First-principles data

Q: What does r2SCAN+D4 give for a neutral Vac_Ga center (site 2 of 3) in InGa6P7 (#1) (28-atom simulation cell) (remark: doubtful: the moment doesn't fit the electron count, so bands are partly filled on this k-mesh)?
A: The cell spin magnetic moment is 1.665 μ_B and the maximum atom-resolved spin moment is 0.383 μ_B.